## NaSrCoH6 (space group No. 216)
r²SCAN results
first-order pressure coefficient of the electronic gap: 11.3 meV/GPa
computed change in band gap per unit volumetric strain: -0.48 eV
computed volume deformation potential of the minimum direct band gap: -0.50 eV
bulk modulus (K): 42.4 GPa